compound & symmetry & theory & result \\
\hline
Cs3Cu5O4 & P21 & r2SCAN+U & four-phonon scattering fraction for heat-carrying modes at 300 K from the Boltzmann transport equation with r2SCAN+U 15.4 % \\
MoReSi$_{2}$(111) slab & P4mm & r2SCAN & specific surface energy 2.6 J m⁻² \\